Simulation summary

We ran HSE06 on wurtzite GaN (No. 186) (on the lattice of AlN) and found that its computed smallest direct gap is 3.734 eV. When unstrained GaN (hexagonal, P63mc) is measured, the band gap is 3.5 eV (0 K).
When W₂MoO₉ (No. 65) (+3.38% shear strain between [010] and [100]) is calculated with PBE0@PBE, the computed smallest direct gap is 3.124 eV.
We ran GLLB-SC on ZnAl₂S₄ (No. 227) and found that its computed smallest direct gap is 3.971 eV.
When MgSnO₃ (No. 155) (on the lattice of CdSnO3) is calculated with PBE0@PBE, the computed smallest direct gap is 3.848 eV.